Pm-3m TbMg(100) on F-43m BeS(100), fit 2 was studied in r2SCAN+rVV10 (remark: this method failed a lab check: work of separation), where its ideal work of separation equals 2.15 J/m2.
a film of body-centered tetragonal In (101) on hexagonal Re (10-10), coincidence cell 4 was studied in r2SCAN+rVV10, where its ideal work of separation equals 2.83 J/m2, its shortest nearest-neighbor distance across the interface equals 2.77 angstrom and its contact potential difference equals -0.817 eV.